First-principles data

Formula & Space group & measured & Theory & Shear modulus [GPa] & Young's modulus of elasticity [GPa] \\
\hline
cubic CaFeSn₃ & No. 223 & - & r²SCAN & 26 & 68 \\
tetragonal Mn₂IrPd₂Be & No. 123 & - & r²SCAN & 84 & 217 \\
cubic Hf₂₀Zr₆CoC₂₇ & No. 225 & - & r²SCAN & 182 & 437 \\
Al2WO6 & Pbcn & - & r²SCAN+U & 60 & 162 \\
W4Tc & I4/m & - & r²SCAN & 153 & 396 \\
monoclinic CaCO₃ & No. 15 & CaCO3 (R-3c): Young's modulus 88.3 GPa (polycrystal, pressed powder compact, 8 um particles, extrapolated to zero porosity, beam bending); CaCO3 (calcite, R-3c): shear modulus 31.81 GPa (298 K, Hill average of single-crystal stiffnesses, ultrasonic pulse) & r²SCAN & 61 & 153 \\
triclinic (NO₂)Zr₆(SO₄)₅F₁₅ & No. 1 & - & r²SCAN & 10 & 26 \\
orthorhombic ScNi₂Pd₄ & No. 65 & - & r²SCAN & 63 & 168 \\
W5Si3 & I4/mcm & - & r²SCAN & 137 & 354 \\
orthorhombic Fe₂In₃GaO₉ & No. 63 & - & r²SCAN+U+rVV10 & 77 & 205 \\
Hf3Se4 & Pnnm & - & r²SCAN+rVV10 & 60 & 149 \\
rhombohedral CaMg₇V₆O₁₄ & No. 148 & - & r²SCAN+U & 118 & 286 \\
tetragonal La₃MnN₅ & No. 140 & - & r²SCAN & 67 & 174 \\
ilmenite-type CuVO3 & R-3 & - & r²SCAN+U+rVV10 & 36.4 & 101 \\
monoclinic TlBiO₄ & No. 13 & - & r²SCAN & 40 & 106 \\
rhombohedral Re₄OsC & No. 166 & - & r²SCAN & 185 & 481 \\